Simulation summary

According to HISS, an As_Si substituent at a Si dangling-bond site with three N back-bonds near the Si3N4/polar-Al0.25Ga0.75N interfaces (depth 1.0 Å in a-Si3N4 from interface 2 with the N face (000-1) of Al0.25Ga0.75N) (remark: one site in one model; shallow levels aren't counted; includes a wider rearrangement of the stack) has a stable charge state q at EF = EV (Al0.25Ga0.75N) of 1 e and a stable charge state for the Fermi level at the Al0.25Ga0.75N conduction band minimum of -2 e. At the r2SCAN on HSE06 geometries level, a Ca-on-Hf substitution complexed with a S-on-O substitution in m-HfO2 (charge -1, spin 1/2, on the O site with 3 Hf at a mean 2.08 Å, about C1 symmetry, nucleus: S with 2 O at 2.35 to 2.57 Å, 3 Hf at 2.43 to 2.75 Å and 1 Ca at 2.90 Å, part of the defect and with the most spin) (remark: this charge is never the stable one) shows a ³³S nuclear quadrupole coupling constant of -29.5 MHz and a net unpaired spin inside the atomic Voronoi polyhedron of 0.565 electrons. According to LAK on r2SCAN geometries, the metal with the most spin at an O vacancy holding one H (charge 0; with one electron trapped on metals) in amorphous InGaZnO4 (cooled at 270 K/ps) (remark: not checked against measurements; a learned potential made the glass; the isotropic part lacks core polarization; such forms are almost never the stable ones; some sites may ionize in a larger cell; some sites aren't minima in HSE06; some sites have a separate and much higher structure than the next lower charge's) has an A_iso for ¹¹⁵In (mean, 15 In sites) of 5506 MHz, a minimum ¹¹⁵In a_iso across the 15 sites where that metal is indium of 3001 MHz, a Fermi-contact term of the ¹¹⁵In hyperfine interaction (highest value among 15 sites where that atom is In) of 7379 MHz, a scatter (1σ) of the isotropic ¹¹⁵In hyperfine coupling over 15 sites where that is In of 1452 MHz, an isotropic ¹¹⁵In hfcc, average of the 5 sites where it's bound to 3 O of 5612 MHz and an isotropic ¹¹⁵In hfcc, average of the 6 sites where it's bound to 4 O of 6160 MHz. According to r2SCAN+rVV10, the ligand transfer Cl* + Hhfac → hfac* + HCl, which hands hfac to the added Co atom (originally bonded to 4 Cl) on CoCl2(10-14) slab with one more CoCl2 unit (1.49 nm² slab cell) (remark: not checked against measurements) has an adsorption energy E_ads prior to reaction, with negative values for exothermic adsorption of -1.19 eV, a net reaction energy including product desorption, relative to the separated reactants of -0.72 eV, a final-state energy before desorption, relative to the separated reactants of -1.00 eV and a product desorption energy of 0.28 eV.